DFT results

r2SCAN run on MgInBi (F-43m) finished: computed ε(lowest unoccupied) − ε(highest occupied) = 0.029 eV
r2SCAN run on In4GaAl3Sb8 (R3m), neutral Sb vacancy (next to 1 Ga and 3 In), 32-atom cell finished: computed ε(lowest unoccupied) − ε(highest occupied) = 0.000 eV
DD-r²SCANH run on Ba2CdF2Se2 (P-4m2), neutral native barium interstitial, supercell of 28 atoms finished: computed ε(lowest unoccupied) − ε(highest occupied) = 2.198 eV
HSE03 run on KVS2O8 (C2/m), neutral O vacancy (site 3 of 3), 36-atom cell finished: computed ε(lowest unoccupied) − ε(highest occupied) = 2.626 eV, total magnetic moment per cell = 6 Bohr magnetons, maximum local spin moment = 1.654 Bohr magnetons
PBE0-1/3 run on K2ZnBr4 (P21/m), Cu substituting for Zn, 12.5% Cu finished: computed ε(lowest unoccupied) − ε(highest occupied) = 3.651 eV, total magnetic moment per cell = 1 Bohr magnetons, maximum local spin moment = 0.690 Bohr magnetons
PBEsol+D3(BJ) run on SnGeS2Se2 (P3m1), neutral Se-on-S antisite (next to 3 Ge), 24-atom cell finished: computed ε(lowest unoccupied) − ε(highest occupied) = 0.066 eV
PBEsol run on As2FeLiO7 (C2), bismuth dopant on an arsenic site, substituted fraction x = 1/6 finished: computed ε(lowest unoccupied) − ε(highest occupied) = 0.063 eV, computed maximum bandgap in the neighbourhood of the Fermi energy = 0.230 eV
r²SCAN+rVV10 run on AlCoMn2 (F-43m) finished: computed ε(lowest unoccupied) − ε(highest occupied) = 0.000 eV
PBEsol run on Cd5Se3Te4Zn2 (R3m) finished: computed ε(lowest unoccupied) − ε(highest occupied) = 0.172 eV
HSE06 run on BaI4O12Pd (P1), tin dopant on an iodine site (site 3 of 4), with 8.33% tin finished: computed ε(lowest unoccupied) − ε(highest occupied) = 1.868 eV, total magnetic moment per cell = 1 Bohr magnetons, maximum local spin moment = 0.420 Bohr magnetons
sX-LDA run on ordered In0.25Al0.75P0.5As0.5 (P-4m2), neutral antisite arsenic on the aluminum sublattice (next to 2 As and 2 P), supercell of 32 atoms finished: computed ε(lowest unoccupied) − ε(highest occupied) = 0.000 eV
DD-RSH-CAM run on B2O6PbSr (R-3), neutral oxygen vacancy, supercell of 40 atoms finished: computed ε(lowest unoccupied) − ε(highest occupied) = 3.823 eV
r²SCAN+rVV10 run on Mg2MnGaN4 (Pmn21), neutral N vacancy (site 2 of 3), 32-atom cell finished: computed ε(lowest unoccupied) − ε(highest occupied) = 0.140 eV
LDA+U run on ordered Pb2SnSe1.5Te1.5 (P1), neutral interstitial copper atom, supercell of 24 atoms finished: computed ε(lowest unoccupied) − ε(highest occupied) = 0.000 eV
r2SCAN run on alpha-PbO2 (Pbcn), Be substituting for Pb, 1 in 8 (remark: doubtful: the cell isn't fully relaxed) finished: computed ε(lowest unoccupied) − ε(highest occupied) = 0.166 eV
PBEsol0 run on Cs2UBr6 (cesium hexabromouranate(IV)) (Fm-3m), neutral cesium vacancy, supercell of 36 atoms finished: computed ε(lowest unoccupied) − ε(highest occupied) = 1.724 eV, total magnetic moment per cell = 7 Bohr magnetons, maximum local spin moment = 1.849 Bohr magnetons
PBEsol run on ordered Ta0.25Nb0.75As0.25P0.75 (C2), selenium dopant on a phosphorus site (next to 4 Nb and 2 Ta), with 16.7% selenium finished: computed ε(lowest unoccupied) − ε(highest occupied) = 0.000 eV
WC run on BaIn2Te4 (Cccm), bismuth dopant on a tellurium site (site 1 of 2), substituted fraction x = 1/16 finished: computed ε(lowest unoccupied) − ε(highest occupied) = 0.160 eV
TM run on In5AlP3As3 (P1), neutral P interstitial, 24-atom cell finished: computed ε(lowest unoccupied) − ε(highest occupied) = 0.000 eV
optB86b-vdW run on Hg3Te7Zn4 (Cm), silver dopant on a zinc site (site 1 of 4), substituted fraction x = 1/12 finished: computed ε(lowest unoccupied) − ε(highest occupied) = 0.000 eV
HSE06 run on Sr2SnO4 (strontium orthostannate) (P4_2/ncm), vanadium dopant on a tin site, substituted fraction x = 1/4 finished: computed ε(lowest unoccupied) − ε(highest occupied) = 3.050 eV, total magnetic moment per cell = 1 Bohr magnetons, maximum local spin moment = 0.975 Bohr magnetons
r2SCAN run on SnGeSi6 (P3m1), neutral Ge interstitial, 32-atom cell finished: computed ε(lowest unoccupied) − ε(highest occupied) = 0.000 eV
HSE06 run on pyrite-type palladium pernitride (Pa-3), chromium dopant on a palladium site, substituted fraction x = 1/16 (remark: doubtful: the moment doesn't fit the electron count, so bands are partly filled on this k-mesh) finished: computed ε(lowest unoccupied) − ε(highest occupied) = 0.000 eV, total magnetic moment per cell = 3 Bohr magnetons, maximum local spin moment = 3.176 Bohr magnetons
HSE06 run on ordered Cd0.875Zn0.125Se0.625Te0.375 (P3m1), neutral cadmium vacancy (site 5 of 7), supercell of 48 atoms finished: computed ε(lowest unoccupied) − ε(highest occupied) = 0.000 eV, maximum local spin moment = 0.092 Bohr magnetons
PBEsol run on CdHg2Te3 (Pmm2), antimony dopant on a tellurium site (site 3 of 4), with 16.7% antimony finished: computed ε(lowest unoccupied) − ε(highest occupied) = 0.000 eV
HSE06 run on Al6As3P2Sb (P3m1), selenium dopant on an arsenic site (site 3 of 3), substituted fraction x = 1/12 finished: computed ε(lowest unoccupied) − ε(highest occupied) = 0.000 eV
SCAN0 run on wolframite-type gallium tantalate (P2/c), platinum dopant on a gallium site, substituted fraction x = 1/4 finished: computed ε(lowest unoccupied) − ε(highest occupied) = 2.376 eV, total magnetic moment per cell = 1 Bohr magnetons, maximum local spin moment = 0.639 Bohr magnetons
HSE06 run on Cl5Cs2NbSe (I4mm), bromine dopant on a selenium site, substituted fraction x = 1/4 finished: computed ε(lowest unoccupied) − ε(highest occupied) = 1.520 eV, total magnetic moment per cell = 1 Bohr magnetons, maximum local spin moment = 0.784 Bohr magnetons
HSE06+D3(BJ) run on ordered HfSnS2.5Se1.5 (P3m1), iodine dopant on a sulfur site (site 4 of 5), substituted fraction x = 1/15 finished: computed ε(lowest unoccupied) − ε(highest occupied) = 0.000 eV
LDA run on TaTe4 (tantalum tetratelluride) (Cccm) finished: computed ε(lowest unoccupied) − ε(highest occupied) = 0.000 eV
PBEsol run on O5Sr3Ti (I4/mcm), rubidium dopant on a strontium site (10-fold site), substituted fraction x = 1/12 finished: computed ε(lowest unoccupied) − ε(highest occupied) = 0.000 eV
HSE06 run on stannite copper cadmium germanium selenide, chlorine dopant on a selenium site, substituted fraction x = 1/16 finished: computed ε(lowest unoccupied) − ε(highest occupied) = 0.503 eV, total magnetic moment per cell = 1 Bohr magnetons, maximum local spin moment = 0.205 Bohr magnetons